* (101)-oriented α-cristobalite SiO2 with a single-silanol surface concentration of 4.9 × 10¹⁴ cm⁻², Si atom (in a molecule with no bond to the surface; bonded to H and 3 N) of intact adsorbed SiH(NMe2)3, coverage 0.61 per nm²: r2SCAN on r2SCAN+rVV10 geometries ground-state QTAIM charge of Si 2.96 e, Bader charge on core-ionised Si, counting the hole's positive charge 2.73 e, core-hole-induced increase in the adsorbate's Bader electron count (overestimates CT) 0.07